Computed values

Formula & Symmetry & Case & Functional & Remark & Result \\
\hline
Mo2C & Pbcn & Pt on C's site & RPBE on r2SCAN geometries & not checked against measurements & solution energy (against bulk Pt and diamond) 5.08 eV \\
gaseous Si(NEtMe)(OMe)2 & - & name: (ethylmethylamido)dimethoxosilicon & G0W0@ωB97X-D3(BJ)//ωB97X-D3(BJ) & not checked against measurements & binding energy of occupied level 19 (counted from the highest, with levels of like energy grouped) 16.5 eV; binding energy of occupied level 20 (counted from the highest, with levels of like energy grouped) 17.6 eV; binding energy of occupied level 21 (counted from the highest, with levels of like energy grouped) 19.8 eV; binding energy of occupied level 22 (counted from the highest, with levels of like energy grouped) 21.8 eV; binding energy of occupied level 23 (counted from the highest, with levels of like energy grouped) 22.5 eV; binding energy of occupied level 24 (counted from the highest, with levels of like energy grouped) 24.0 eV \\
C on the Si site at the tetragonal MoSi2(110)/TiN(001) coincidence interface & - & ground-state solute site, one solute per 1.06 nm² of interface, lattice-matched at 6:12 surface cells with a 1.7° twist, TiN strained by 2.7% and -3.8% & r2SCAN & an idealized interface, with no sites tried inside the TiN & shortest C-Si distance from the solute 1.85 Å; shortest C-Ti distance from the solute 2.07 Å; shortest C-Mo distance from the solute 2.16 Å; Bader charge of the C solute -1.86 e; Voronoi volume of the C solute 11.3 Å³ \\
extra Mn atom in fluorosilicate glass (SiOF) with 7% F & - & charge: +1, configurational average over supercells & r2SCAN & the glass is a bond-switching model & Bader charge of Mn (at the transition state of migration) 1.00 e; net spin moment (at the transition state of migration) 6 μB; distance from Mn to its nearest atom (at the transition state of migration) 2.29 Å; strain energy of the glass (at the transition state of migration) 0.56 eV \\